Computed values

When SrCaAg2 (Pmma) is calculated with r2SCAN meta-GGA, the electrons per atom (filled shells, Ag 4d) is 9.9 and the band centre from the Fermi level (filled shells, Ag 4d) is -5.08 eV.
We ran r2SCAN meta-GGA on AlAu₅Cu₄ (P4/mmm) and found that its states at the Fermi level is 0.28 per eV per atom.
When Sc2AsSe (Pmmn) is calculated with r2SCAN meta-GGA, the mean Bader basin volume (Sc) is 11.3 Å³, the mean Bader basin volume (As) is 29.9 Å³ and the mean Bader basin volume (Se) is 29.5 Å³.
We ran r2SCAN meta-GGA on Pt₂PdSe₄ (Fd3̄m) and found that its absorption of a small sphere in water (400 to 700 nm) is 18 μm²/μm³ and its absorption of a small sphere in water (700 to 1350 nm) is 3.4 μm²/μm³.
We ran r2SCAN+rVV10 on Sb4As2Se3 (C2/m) and found that its field gradient Vzz (As) is -5.02 ×10²¹ V/m², its field gradient's asymmetry (As) is 0.11, its quadrupole coupling size (As) is 37.8 MHz and its highest NQR line (As) is 18.9 MHz.
We ran r2SCAN meta-GGA on V3Ni4Ga2 (P-3m1) and found that its electrons per atom (filled shells, Ga 4p) is 2.8 and its band centre from the Fermi level (filled shells, Ga 4p) is -3.91 eV.
When Pt₄NiMn₃ (Cmmm) is calculated with r2SCAN meta-GGA (remark: metallic, and in good metals electrons carry most of the heat), the bulk over shear modulus is 2.09, the longitudinal sound speed is 4.61 km/s, the transverse sound speed is 2.49 km/s, the mean sound speed is 2.78 km/s, the Debye temperature is 341 K and the minimum lattice thermal conductivity is 0.91 W/(m K).
When HfPaNa₂Se₄ (P2/m) is calculated with r2SCAN meta-GGA, the largest spin moment within a sphere is 1.20 μB.
When NiFeLa₂Ge₄ (Amm2) is calculated with r2SCAN meta-GGA, the mean Bader basin volume (La) is 22.0 Å³, the mean Bader basin volume (Fe) is 14.3 Å³, the mean Bader basin volume (Ni) is 14.5 Å³ and the mean Bader basin volume (Ge) is 21.4 Å³.
We ran r2SCAN meta-GGA on In₃MnLa₃Ge₂ (P6̄2m) and found that its electrons per atom (filled shells, Ge 4p) is 2.8 and its band centre from the Fermi level (filled shells, Ge 4p) is -2.27 eV.
When IrCsCl₆ (R3̄m) is calculated with r2SCAN+rVV10, the energy of formation is -1.06 eV/atom.
We ran r2SCAN meta-GGA on Sn₂TaTi₃ (Cmmm) and found that its bulk modulus is 130 GPa.
When Au₂PtY₅ (Pbam) is calculated with r2SCAN meta-GGA, the states at Fermi level with spin-orbit coupling is 0.81 per eV per atom.
When Ti3MoPd2 (Cmmm) is calculated with r2SCAN meta-GGA, the reflectance (450 nm) is 57 %, the reflectance (550 nm) is 60 %, the reflectance (633 nm) is 56 % and the reflectance (650 nm) is 56 %.
We ran r2SCAN+rVV10 on SnCu₂BaSe₃S (P1) and found that its mean Bader basin volume (Ba) is 27.2 Å³, its mean Bader basin volume (Cu) is 17.3 Å³, its mean Bader basin volume (Sn) is 19.4 Å³, its mean Bader basin volume (Se) is 32.4 Å³ and its mean Bader basin volume (S) is 27.0 Å³.
We ran r2SCAN+rVV10 on C₃H₅AgOS₂ (P2₁/c) and found that its electrons per atom (filled shells, O 2p) is 4.0, its band centre from the valence band top (filled shells, O 2p) is -5.81 eV, its electrons per atom (filled shells, S 3p) is 4.3 and its band centre from the valence band top (filled shells, S 3p) is -2.84 eV.
We ran r2SCAN shifted to the HSE06 gap on AgRb₂CsF₄ (Cmcm) and found that its onset of direct absorption at 1 per μm is 4.92 eV, its computed onset above band gap is 0.24 eV, its onset of direct absorption at 10 per μm is 8.02 eV, its direct absorption at 589 nm is 0.00 per μm and its efficiency of an ideal solar cell 0.5 μm thick by direct absorption is 0.0 %.
When Pt₂SeS₃ (C2/m) is calculated with r2SCAN+rVV10, the energy of formation is -0.43 eV/atom.
We ran r2SCAN meta-GGA on SnZrO₄ (Cmmm) and found that its electron mass (along c) is 0.37 m_e, its electron mass (along a) is 0.40 m_e and its electron mass (along b) is 0.49 m_e.
We ran r2SCAN meta-GGA on MgRh2In (P4/mmm) and found that its bulk modulus is 154 GPa.
We ran r2SCAN+rVV10 shifted to the HSE06 gap on K2AuU2Se6 (C2/m) and found that its refractive index at long wavelengths is 2.90, its electronic permittivity is 8.38, its refractive index at 589 nm is 2.29, its birefringence at long wavelengths is 1.184, its birefringence at 589 nm is 0.709 and its onset of direct absorption at 1 per μm is 0.92 eV.
We ran r2SCAN meta-GGA on ZnAu₄Cu₂ (I4/mmm) and found that its mean Bader charge (Cu) is 0.35 e, its mean Bader charge (Au) is -0.34 e and its mean Bader charge (Zn) is 0.66 e.
When Fe2NbTe3 (P21/m) is calculated with r2SCAN+rVV10, the states at Fermi level with spin-orbit coupling is 0.21 per eV per atom.
We ran r2SCAN meta-GGA on Mg2Ir2B (Cmmm) and found that its width of hyperbolic range is 0.47 eV and its mean interband ε2 from 800 to 2500 nm is 14.